Computed values

| compound | symmetry | case | theory | mean interatomic distance between calcium and its 5 nearest neighbouring atoms [angstrom] | mean interatomic distance between strontium and its 5 nearest neighbouring atoms [angstrom] |
|---|---|---|---|---|---|
| SrCaGe₂N₂ | P2₁/m, no. 11 | 2 + 2 superlattice | r²SCAN | 2.560 | 2.687 |